First-principles data

[DFT-r2SCAN] Ta2AsP (Cm): average distance from Ta to its 6 nearest neighbors = 2.576 Å
[DFT-PBEsol] Y2TaNbN4O2 (C2): average distance from Ta to its 6 nearest neighbors = 2.051 Å, average distance from Nb to its 6 nearest neighbors = 2.053 Å